ScAl4N5 (Immm) by r2SCAN+rVV10 => hole mass (harmonic mean over directions) 0.502 m_e
CdSiP2 (I-42d), Te at the P position, 1 in 16 by rev-vdW-DF2 (remark: doubtful: it includes the strain energy of another functional's geometry) => substitution energy 1.50 eV
Bi5SbS4Te5 (Cm), ultrathin sheet, 1 layer by r²SCAN (remark: doubtful: it includes the strain energy of another functional's geometry) => formation energy -0.24 eV per atom
Sn2HgBi2 (P-1), (100) face, 17.6 Å film by GGA-PBEsol => work function 4.10 eV
Co2Ni2InSnSb2 (Pmm2) by r²SCAN => formation energy -0.05 eV per atom
TaNiCu (P-6m2), (11-20) face, 8.3 Å film by GGA-PBEsol => density of states within about 0.2 eV of the Fermi level 0.946 states/eV per atom
Rh2Pt (I4/mmm), (100) face, 9.5 Å film by r2SCAN+SOC => work function 4.83 eV
RhCu4Zn5 (P4/mmm) by BEEF-vdW => calculated band gap 0.00 eV
Y3GaSe2 (Immm), (010) face, 11.5 Å film by r2SCAN+rVV10 => density of states within about 0.2 eV of the Fermi level 0.277 states/eV per atom
Ta2WMo2 (Fmm2), neutral antisite Ta on the W sublattice, 35-atom cell, from the pure elements by PET-OMat-S (machine-learned potential) => formation energy -0.09 eV
Sn5HgSe6 (C2/m), (010) face, 12.5 Å film by HSEsol (remark: doubtful: this k-mesh is coarse for a metal) => ionization potential 4.65 eV
InBP2 (R3m), (11-20) face, 3.6 Å film by HISS => calculated band gap 1.81 eV
Ba2Cu2HfS5 (C2/m), (010) face, 3.9 Å film by HISS => ionization potential 5.68 eV
W5MoAlNi (Pmm2) by GGA-PBEsol => volume 14.8 Å³ per atom
Ba2WO5 (Pnma), Sn at the W position, 1 in 4 by r2SCAN+D3(BJ) => net spin moment of the cell 2 μB, largest spin moment on one atom 0.564 μB
TiRhGe, (11-20) thin film, about 9 Å thick (on the ordered crystal's own axes) by BEEF-vdW => density of states within about 0.2 eV of the Fermi level 0.837 states/eV per atom